Calculated properties

Compound	System	Theory	Average interfacial Pd-Cl bond length (added atoms to substrate) [Å]
Pd/Si-terminated Fe2P-type Pd2Si(0001) with one adsorbed Cl atom per cell	cut with its top layer 1.75 Å above the next (Pd/Si) layer, termination variant 1, 145 Å² surface cell	r2SCAN meta-GGA	2.60